Simulation summary

fluorite-type In2Au(311) surface, thickness t = 7.9 Å | DFT (LDA) | density of states within about 0.2 eV of the Fermi energy: 0.454 states/eV per atom
Sr2RhGa6, (10-10) film, about 10 Å thick (on the ordered crystal's own axes), with In for the outermost Ga | DFT (r2SCAN) | density of states within about 0.2 eV of the Fermi energy: 0.458 states/eV per atom